Calculated properties

Compound  Symmetry  Theory  Remark  Energy of mixing ΔE_mix (reference states: Zr2GaN and Zr2AlN, both in space group R-3m) [meV atom⁻¹]
Zr6AlGa2N3  C2/m  AM05  doubtful: it includes the strain energy of another functional's geometry  3.451